clean Ni(111), reaction SiMe3(NMe2) → SiMe3* + NMe2* (dissociative adsorption), lateral cell area of 0.83 nm² | r2SCAN+rVV10 (remark: other bonds change too; the saddle covers only part of the step; the saddle may be that of another motion) | qB(reacting Ni, TS): 0.17 e | qB(reacting Si, TS): 2.73 e | qB(reacting N, TS): -1.39 e
amorphous In2O3, O atom (of a hydroxyl; neighbours In at 2.14 Å (which has 5 O), In at 2.28 Å (5 O), In at 2.34 Å (6 O); H at 1.027 Å; 1.03 Å from the defect) at interstitial H (charge +1; as a hydroxyl; nearest metals In at 2.6 Å, In at 2.7 Å, In at 2.7 Å, In at 2.9 Å and In at 2.9 Å) | r2SCAN with half a core hole (remark: such values missed their lab check; a learned potential made the glass) | shift in the O K-edge absorption threshold with respect to the same atom without the defect: 1.73 eV | O K-edge absorption centroid shift relative to the same atom without the defect: 1.37 eV
the reaction Ir(MeCp)(cod)* → Ir(cyclo[CCH2CH2CHCHCH2CH2CH])(MeCp)* + H* on Ir(100), cod: 1,5-cyclooctadiene | harmonic transition-state theory on rev-vdW-DF2 (remark: this method missed its lab check on barriers) | log10 of the forward rate constant in s⁻¹ at 200 °C: 8.1 | log10 of the forward rate constant in s⁻¹ at 300 °C: 9.0 | log10 of the forward rate constant in s⁻¹ at 400 °C: 9.6 | log10 of the reactive sticking coefficient at 300 °C: 0.0
dimerized silicon (100)-(2×1) with one Si–H bond per dimer atom, reaction Si-H* + AlH3(NMe3) → Si-AlH2(NMe3)* + H2 (ligand exchange on a hydrogen-ended surface), lateral cell size 1.18 nm² | r2SCAN+rVV10 (remark: its k-points omit Γ, so the gap may be too wide) | highest occupied orbital energy E_HOMO of the unreacted slab (vacuum level at zero): -5.25 eV | slab LUMO energy relative to vacuum before the reaction step: -3.56 eV | top of the slab's occupied states referenced to vacuum after the step once any gaseous product has left: -4.26 eV
anatase (titanium(IV) oxide), Co substituting for Ti (Co_{Ti}), spin-polarized, total moment 3 μB at charge state +2 and 2 μB at charge state +1, not the lowest-energy structure but a metastable one at charge state +1 | HISS (remark: the same atoms are lower as another defect; the spin is unsure; such values missed their lab check) | vertical emission energy for recombination of a conduction band electron with the defect in charge state +2: 2.39 eV | vertical photoionization energy for electron emission from charge state +1: 4.11 eV
m-zirconium(IV) oxide, Sr–vacancy complex (Sr_{Zr}–V_{O}), charge +1, spin 1/2, on the O site with 3 Zr at a mean 2.09 Å, about C1 symmetry, nucleus: O with 3 Zr at 2.04 to 2.11 Å, 2.7 Å from the atom with the most spin | HSE06 (remark: this charge is never the stable one) | ¹⁷O A_iso: -4.19 MHz | anisotropic ¹⁷O hyperfine coupling constant b (A∥ = a + 2b): -3.68 MHz | ¹⁷O quadrupolar coupling constant CQ: -0.79 MHz | η_EFG: 0.86 | N↑ − N↓ in the atom's Voronoi cell: 0.019 electrons | s-orbital spin population in the atom's PAW sphere: 0.001 electrons
titanium carbosilicide (P63/mmc, hexagonal), H at a vacancy trap on the C sublattice | PBEsol on rescaled r2SCAN geometries (remark: not checked against measurements) | log10 of the vacancy concentration per host atom required to trap 50% of the H at 100 °C: -16.8 | log10 of the vacancy concentration per host atom required to trap 50% of the H at 400 °C: -9.4 | log10 of the vacancy concentration per host atom required to trap 50% of the H at 800 °C: -5.9
rhombohedral barium metatitanate, Gd substituting for Ti (Gd_{Ti}) | DD-RSH-CAM | nearest-neighbour Gd–O distance, charge state +1: 2.19 Å | Gd dopant offset from the lattice site at q = +1: 0.19 Å | nearest-neighbour Gd–O distance, charge state -1: 2.21 Å | Gd dopant offset from the lattice site at q = -1: 0.13 Å
N adatom on Au(100) | RPBE (remark: not checked against measurements) | adatom adsorption energy E_ads (gas-phase atom as zero, negative if bound): -2.031 eV
grain-boundary diffusion of W in the Σ9 (221)[1-10] symmetric tilt boundary of bcc Mo | r²SCAN (remark: this method missed its lab check) | energy of W in the substitutional position above its ground-state configuration there: 0.00 eV | relative energy of the substitutional W–vacancy pair on Mo sites, referenced to the most stable W state there: 0.58 eV | energy of the W interstitial/interstitialcy relative to the lowest-energy W configuration there: 0.67 eV
Mo on the Ni site at the (101) twin boundary in MnP-type NiSi, number of solute atoms per unit GB area = 0.99 nm⁻² | LDA + Landauer transport (remark: the same calculation in r2SCAN missed its lab check on pure metals' clean boundaries; a lower structure may exist; what a magnetic solute adds depends strongly on the functional; the functionals differ on the solute's moment; may not be converged; its magnetic state is unsure) | segregation-induced change in GB specific resistance: 0.12 fΩ m² | RA: 1.70 fΩ m² | ⟨R⟩, average electron reflection probability: 51.9 % | Landauer conductance per unit area: 0.3055 ×10¹⁵ S/m²
silicon nitride wet-etch step in which aqueous H3O⁺ breaks the Si-N bond of the model cluster SiF3-NHSiH3 by acid hydrolysis, with 6 extra explicit water molecules and 1 M etchant, via an associative route | PBE0-D3(BJ)/SMD//B3LYP-D4 (remark: this method missed its lab check) | Gibbs energy ΔG at 25 °C of the third intermediate (an adduct) referenced to infinitely separated reactants: -5.4 kJ/mol | ΔG(separated reactants → product complex) at 25 °C: -33.9 kJ/mol
amorphous In-Ga-Zn-O (In:Ga:Zn = 1:3:6), O atom (bonded to 1 Ga and 2 Zn; 2.94 Å from the defect) at interstitial H (charge +1; as a hydroxyl; nearest metals Zn at 2.4 Å, Zn at 2.4 Å, Zn at 2.5 Å, Ga at 2.6 Å and Zn at 2.6 Å) | LAK on r2SCAN geometries (remark: such values missed their lab check; a learned potential made the glass; the sign means little, as η is near 1) | nuclear quadrupole coupling constant C_Q of ¹⁷O: 4.38 MHz
rhombohedral Bi2Se3 (R-3m), Zr on Bi's site | r2SCAN+rVV10 | nearest-neighbour Zr–Se distance, charge state +1: 2.69 Å | Zr dopant offset from the lattice site at q = +1: 0.15 Å
Mo(PF3)2/MoSi2(110) (tetragonal phase, Mo/Si-terminated) | rev-vdW-DF2 (remark: a ligand is bound by another atom than usual) | net atoms-in-molecules (AIM) charge of the adsorbate: -0.35 e | adsorption-induced work function shift Δφ for a surface area of 1.25 nm² per adsorbate: 0.53 eV | harmonic ν_max of the adsorbate: 803 cm-1
Ta(NMe2)5 adsorbed on Ge(100)-(2×1), with one H on each dimer atom, coverage 0.78 per nm², intact | ωB97M-V//r2SCAN+rVV10 (remark: not checked against measurements; at best metastable, as a reacted form is lower in r2SCAN+rVV10) | Ead (negative values indicate attraction to the surface): -1.00 eV